Calculated properties

Compound; Symmetry; Theory; Remark; SnO2–VO2 mixing energy (C2/m endmembers as reference) [meV per atom]
vanadium tin oxide VSn2O6; C2/m; DFT-LDA; doubtful: it includes the strain energy of another functional's geometry; 64.40